Calculated properties

| formula | case | theory | remark | isotropic ¹⁷⁷Hf hyperfine coupling a [MHz] | axial ¹⁷⁷Hf hyperfine coupling b (A∥ = a + 2b) [MHz] |
|---|---|---|---|---|---|
| ferroelectric orthorhombic hafnium dioxide | Zr-on-Hf substitution (Zr_Hf), charge -1, spin 1/2, about C1 symmetry, nucleus: Hf with 7 O at 2.06 to 2.22 Å, 3.51 Å from the atom with the most spin | HSE06 hybrid DFT | hardly checked against measurements for such a metal; the electron may be partly the host's own; the isotropic part lacks core polarization | 24.8 | -0.72 |